r²SCAN+rVV10 gives the reaction O-H* + MoOF4 → O-MoF4(OH)* on TiN(111) ending in a complete oxygen layer at the would-be nitrogen sites, with every third O atom bonded to H (0.93 nm² cell) (remark: not checked against measurements) a ΔE<sub>rxn</sub> (separated reactants → adsorbed products) of -1.47 eV.

r²SCAN on r²SCAN+rVV10 geometries predicts that a surface Ru atom (bonded to 6 Al and 4 Ru, and to N of the adsorbate; 0.2 Å above the adsorbate-free surface's top heavy atom) beside intact adsorbed SiMe3(NMe2) on bare RuAl(110) (coverage 1.00 per nm²) has an initial-state Bader charge of Ru (no core hole) of -1.47 e and an atoms-in-molecules (AIM) charge on Ru with the core vacancy present and its charge counted of -1.33 e.

PBEsol ΔSCF on r²SCAN+rVV10 geometries predicts that an F atom (bonded to Al; accepting 2 H bonds from O) of intact adsorbed AlMe2F on silanol-terminated SiO<sub>2</sub> (α-cristobalite, (101) face) with 4.9 single ≡Si–OH sites per nm² (coverage 0.61 per nm²) (remark: not checked against measurements) has a core-level F 1s binding-energy shift (relative to F bonded to Al in gaseous AlMe2F) of -0.21 eV.

r2SCAN meta-GGA gives Zr migration by the vacancy mechanism in Cu (Fm-3m) (path: the lowest for long-range travel, on Cu's site, paired with a vacancy of Cu) (remark: the same calculation in PBEsol missed its lab check) a lowest eigenvalue of the saddle-point elastic dipole tensor relative to the orientation-averaged ground state (positive for lattice expansion) of -1.6 eV, a ΔP<sub>2</sub> (ΔP<sub>1</sub> ≤ ΔP<sub>2</sub> ≤ ΔP<sub>3</sub>), principal values of the saddle-point elastic dipole minus the orientation-averaged ground-state dipole, positive = expansive of 2.9 eV and a max. principal value of the migration dipole tensor, transition state minus orientational average of the ground state (> 0 for expansion) of 6.8 eV.

PBEsol ΔSCF on r²SCAN+rVV10 geometries predicts that an O atom (bonded to C; one of 6 alike) of gaseous dicobalt hexacarbonyl tert-butylacetylene (CCTBA) (isolated molecule) has an O 1s binding energy (referenced to the vacuum level, calibrated to one measured line) of 539.51 eV and a ΔE<sub>B</sub>(O 1s) relative to O bound to 2 H in H<sub>2</sub>O(g) of -0.39 eV.

optB88-vdW//r²SCAN+rVV10 predicts that the reaction O-[C3H9Si]* + MoCl5 → O-MoCl4* + [C3H9Si]Cl at a full inhibitor layer of (dimethylamino)trimethylsilane (bound by SiMe3(NMe2) + H* → SiC3H9* + C2H7N; 3.4 per nm²), less one molecule per cell, on amorphous TiO2 with 4.1 OH per nm² (1.46 nm² cell) (remark: not checked against measurements; one patch of a glass that a learned potential made; the separated products may be too high) has an energy of the separated products relative to the separated reactants of -1.04 eV.

HSE06 hybrid DFT gives O-substituted N site in an a-HfO<sub>2</sub> stack with TaN(001) electrodes on both sides and 4.8 more O per square nanometre (4.4 Å inside the electrode from interface 1, at a site bonded to 6 Ta, 8.0×10¹³ per cm²) (remark: one site in one model; not checked against measurements) a defect formation energy at the electrode Fermi level, referenced to O<sub>2</sub> and N<sub>2</sub> molecules of -0.98 eV.

ωB97M-V//ωB97X-D3(BJ) gives gas-phase elimination of an atomic chlorine anion from GaCl<sub>2</sub>(NSi<sub>2</sub>H<sub>6</sub>)⁻ to leave GaCl(NSi<sub>2</sub>H<sub>6</sub>) (remark: not checked against measurements) a ΔE<sub>diss</sub>(0 K) of 2.39 eV.

HISS predicts that a-InGaZnO (In:Ga:Zn = 1:2:1) with one O atom replaced by F (Fermi level at the conduction band minimum, against ½F2 and ½O2) (remark: a learned potential made the glass; not checked against measurements) has a std. dev. of formation energy over sites, q = +1 of 0.29 eV.

HISS predicts that a Ni<sub>i</sub> center in 4H-SiC (net spin 2 μB at charge +2 and 1 μB at charge +1, in a metastable form at charge +1) (remark: this method missed its lab check) has an ε(+2/+1) − E<sub>v</sub> of 0.68 eV and an E<sub>c</sub> − ε(+2/+1) of 3.00 eV.

LDA on r²SCAN geometries predicts that slip by 1/2[1-10] on (111) in ZnS (F-43m) (in the shuffle set) (remark: not checked against measurements) has an unstable stacking-fault energy, relaxed only along the normal of 995 mJ/m².

HSE06 on r²SCAN geometries predicts that an H atom (of a hydroxyl; nearest O at 0.969 and 2.47 Å; its O has Ga at 1.92 Å (which has 5 O), In at 2.21 Å (6 O), In at 2.52 Å (6 O)) at interstitial H (charge +1; as a hydroxyl; nearest metals Ga at 2.4 Å, In at 2.6 Å, Ga at 2.9 Å, In at 3.0 Å and In at 3.2 Å) in amorphous In-Ga-O with In:Ga = 1:1 (remark: such values missed their lab check, which had only other elements; a learned potential made the glass) has a ²H quadrupolar coupling constant (C_Q) of 0.291 MHz and a η<sub>Q</sub> of 0.05.

ωB97M-V//r²SCAN+rVV10 gives the reaction [C5H7O2]* + Hf(NMe2)4 → NMe2* + [C5H7O2]Hf(NMe2)3* (Hf(NMe2)4 = tetrakis(dimethylamido)hafnium) at a full inhibitor layer of acetylacetone (enol) (bound by Hacac + OH* → C5H7O2* + H2O; 3.6 per nm²) on amorphous Al<sub>2</sub>O<sub>3</sub> with 7.2 OH/nm² (1.11 nm² cell) (remark: not checked against measurements; one patch of a glass that a learned potential made; the slab has a lower form) a ΔE<sub>rxn</sub> (separated reactants → adsorbed products) of 0.04 eV.

optB88-vdW//rev-vdW-DF2 predicts that the conversion of cyclo[C(CH<sub>3</sub>)(SiH<sub>3</sub>)CHCHCHCH]* to cyclo[C(CH<sub>3</sub>)(SiH<sub>2</sub>)CHCHCHCH]* + H* over PtSi(011) (Si-terminated, axes chosen so that b < a < c) (remark: not checked against measurements) has a reaction energy at infinite separation of the adsorbed species of -1.17 eV.

RPBE//rev-vdW-DF2 predicts that Ti(N(CH3)2)4 adsorbed on Si-terminated C54-TiSi2(111) precovered with 17.6 Ti per nm² (1.82 nm² cell) (remark: the same calculation in rev-vdW-DF2 missed its lab check on clean surfaces; the program warned about an electronic state; it binds differently on the clean surface) has a change in adsorbate binding energy from the clean surface (positive = weakened, negative = strengthened) of -1.07 eV.

r²SCAN+rVV10 predicts that a single Rh adatom on bare CoSi2(111), ending in a Si-Co-Si trilayer has a nearest-neighbor Si distance at the saddle point of the minimum-barrier hop of 2.33 angstrom, a h<sub>TS</sub> of the easiest hop (zero at the clean surface's outermost atom) of 1.45 angstrom, a net atomic charge from Bader analysis at the saddle of the easiest hop of -0.49 e and an adatom local spin magnetic moment, magnitude, by Hirshfeld analysis at the saddle of the minimum-barrier hop of 0.56 μ_B.

r²SCAN on r²SCAN+rVV10 geometries gives a freestanding (010)-oriented antipolar Pbca HfO<sub>2</sub> thin film with a thickness of 6 cation layers (indexed on a 10.0 × 5.2 × 5.0 Å cell, with 2 H2O taken up on each face per 50 Å² cell) (remark: the same calculation in r2SCAN+rVV10 missed its lab check) a surface energy σ (mean of both faces, relative to the crystal and free H2O at 0 K) of 0.44 J/m² and an integral adsorption energy per H<sub>2</sub>O, starting from the uncovered film (negative for exothermic uptake) of -2.368 eV.

r2SCAN meta-GGA gives wurtzite Ga0.75Sc0.25N with Y on 16.7% of the cation sites (stress-free, one quasi-random Ga28Sc12Y8N48 cell, single domain) (remark: not checked against measurements) an elastic constant C<sub>11</sub> of 243 GPa, an elastic constant C<sub>12</sub> of 134 GPa, an elastic constant C<sub>13</sub> of 118 GPa, an elastic constant C<sub>33</sub> of 188 GPa and an elastic constant C<sub>44</sub> of 72 GPa.

r²SCAN+rVV10//rev-vdW-DF2 gives *Al(C<sub>2</sub>H<sub>5</sub>)Br<sub>2</sub> → *AlBr<sub>2</sub> + *C<sub>2</sub>H<sub>5</sub> on the Al-terminated (110) facet of Al<sub>3</sub>Ti (remark: the same calculation in rev-vdW-DF2 missed its lab check) a barrier height from the adsorbed reactant to the transition state of 0.33 eV and an E<sub>TS</sub> relative to the gas-phase reactant of -1.68 eV.

transition-state theory on r²SCAN+rVV10 predicts that the reaction Ga (second layer) + Si (top layer) → Ga (top layer) + Si (second layer) (direct exchange between the top two layers; the two bonded atoms swap places directly, with no adatom or vacancy to help) on clean Si(001) 2×1 (2.36 nm² cell) (remark: not checked against measurements; a bare dimer is flat rather than buckled in some state; its electronic state is in doubt) has a log10 k (k in s⁻¹) at 400 °C of 3.7, a log10 k (k in s⁻¹) at 600 °C of 5.9, a log10 k (k in s⁻¹) at 800 °C of 7.3 and a log10 k (k in s⁻¹) at 1000 °C of 8.3.

r2SCAN meta-GGA gives one F atom replacing one O atom in amorphous In-Zn oxide (In:Zn atomic ratio 1:1) (charge +1, as a fluoride ion, with F bonded to Zn at 2.10 Å, In at 2.12 Å, In at 2.26 Å) (remark: a learned potential made the glass) a highest harmonic frequency from a partial Hessian of the defect atoms only of 408 cm^-1 and a Bader partial charge on that fluorine of -0.79 e.

r²SCAN+rVV10 predicts that Ga-substituted polar orthorhombic Hf<sub>0.5</sub>Zr<sub>0.5</sub>O<sub>2</sub> with Ga on 6.25% of cation sites and 1.56% of the O sites vacant to compensate it ((111) film at +2% biaxial strain, one quasi-random Hf15Zr15Ga2O63 cell, uniform polarization reversal with oxygen crossing the cation planes, through Pbcm) has a transition-state cell volume normalized per cation site of 33.53 Å³ and a calculated bandgap (at the transition state) of 3.78 eV.

r²SCAN with semicore states predicts that an O atom (bonded to 3 In and 1 Zn at 1.99 to 2.25 Å) in InGaZnO<sub>4</sub> (amorphous, quench rate = 3 K/ps) (defect-free, quenched sample 4) (remark: such values missed their lab check; a learned potential made the glass; the sign means little, as η is near 1) has a ¹⁷O QCC (C_Q) of -2.21 MHz.

PBEsol on rescaled r²SCAN geometries gives a pair of substitutional aluminum (replacing rhodium) and interstitial oxygen atoms in Rh (Fm-3m, #225) (108-site supercell) (remark: not checked against measurements; the interaction reaches far, so further shells and periodic images may matter; only an order of magnitude, with no vibrational entropy) a base-10 logarithm of the mass-action constant for pair formation at 100 °C (dilute solution, concentrations per host atom) of 12.2 and a base-10 logarithm of the mass-action constant for pair formation at 400 °C (dilute solution, concentrations per host atom) of 7.0.

LDA on r²SCAN+rVV10 geometries gives a free-standing (100) film of 6 cation layers cut from monoclinic (P21/c) Hf0.5Zr0.5O2 (Hf and Zr in alternate planes, with 2 NH3 taken up on each face per 27 Å² cell) (remark: not checked against measurements; sensitive to the arrangement of H) an absolute difference in E<sub>vac</sub> between the top and bottom surfaces of 0.01 eV.

ωB97M(2) with measured sublimation enthalpies and rev-vdW-DF2's formation energy of the solid predicts that the reaction 2 Ni(tmeda)Cl2(g) + 10 Al(CH3)2Cl(g) → Ni2Al3(s) + 7 Al(CH3)Cl2(g) + 2 tmeda(g) + 13 CH3(g) (tmeda: tetramethylethylenediamine) (remark: the same calculation in ωB97M-V missed its lab check) has an enthalpy of reaction at 298 K of 19.07 eV.

scalar-relativistic LDA gives an isolated system of one neutral palladium atom and one neutral lead atom (lowest electronic state found, relative to the separate atoms) (remark: not checked against measurements) an energy relative to the separated atoms at R = 0.4 Å of 8340.9 eV, an energy relative to the separated atoms at R = 0.45 Å of 5825.9 eV, an energy relative to the separated atoms at R = 0.5 Å of 4203.6 eV, an energy relative to the separated atoms at R = 0.6 Å of 2346.3 eV, an energy relative to the separated atoms at R = 0.7 Å of 1356.0 eV and an energy relative to the separated atoms at R = 0.8 Å of 802.5 eV.

r2SCAN meta-GGA gives an O atom (bonded to 2 In and 1 Ga; 3.45 Å from the defect) at an O vacancy holding one H (charge +1; as H on metal; the missing O was bonded to 3 In and 1 Ga; nearest metals In at 2.1 Å, Ga at 2.1 Å, In at 2.4 Å, In at 2.6 Å and In at 3.3 Å) in amorphous In-Ga-O with In:Ga = 2:1 (remark: such values missed their lab check; a learned potential made the glass) a ¹⁷O QCC (C_Q) of 4.58 MHz and a η<sub>Q</sub> of 0.37.

PBEsol on r²SCAN+rVV10 geometries gives a metal-ferroelectric-metal stack of (001)-oriented P4mm PbZr<sub>0.5</sub>Ti<sub>0.5</sub>O<sub>3</sub> and Pt(001) electrodes at zero bias (17 cation planes thick, ending in PbO, ordered alloy, fcc Pt strained to fit the film, abrupt single-domain model) (remark: not checked against measurements) an out-of-plane electric field in the film (negative when opposite to the polarization) of -1.3 MV/cm.

TASK on r²SCAN geometries gives Ge (Fd-3m) doped with 1.56 at.% substitutional Te (6.8×10²⁰ cm⁻³) (periodic array of neutral dopants, at the undoped r2SCAN lattice, no spin-orbit coupling, conduction band edge taken at L) (remark: not checked against measurements; the sampled k-points may miss some valleys) an E<sub>F</sub> relative to the CB edge (undoped host, equal number of excess electrons, jellium countercharge) of 0.559 eV.

B2GP-PLYP-D3(BJ)//ωB97X-D3(BJ) gives the gas-phase dissociative ionization e⁻ + SiBr(NMe2) → SiBr⁺ + NMe2 + 2 e⁻ (remark: not checked against measurements) a thermochemical reaction threshold ΔE(0 K) of 11.23 eV.

HSE06 hybrid DFT predicts that a Cr<sub>B</sub> center in hexagonal BN (remark: this method missed its lab check on levels) has a 0–0 transition energy for electron capture starting from charge state +1 of 3.63 eV, a Franck–Condon relaxation energy on electron trapping by the +1 charge state of 0.66 eV, an average phonon energy ⟨ħω⟩ for electron trapping at a defect of charge +1 of 114 meV, a S (Huang–Rhys, lower bound) for e⁻ capture at q = +1 of 5.8, a classical electron capture barrier for charge state +1 of 3.33 eV and a free-to-bound emission peak (radiative electron capture, initial q = +1) of 2.97 eV.